orthorhombic AgKS (Pnma)
functional: r2SCAN+rVV10
volume: 30.5 Å3/atom

cubic NNi3Pt (Pm-3m)
functional: r2SCAN
Fermi-level DOS including spin-orbit effects: 0.96 per eV per atom
cohesive energy with SOC: 4.75 eV per atom